First-principles data

Q: What does r²SCAN+rVV10 give for amorphous In50Ga23Sn18Zn9 oxide (remark: a learned potential made the glass)?
A: The phonon heat capacity Cv(500 K) in the harmonic approximation is 0.457 J/(g K) and the phonon heat capacity Cv(600 K) in the harmonic approximation is 0.471 J/(g K).

Task: estimate the HSE result for Al on the Ti site in a-SrTiO3 (remark: this method missed its lab check; a learned potential made the glass; often inside a band).
Answer: 1σ site-to-site variation in the vertical trap level above EV, charge state change -1 to 0 0.03 eV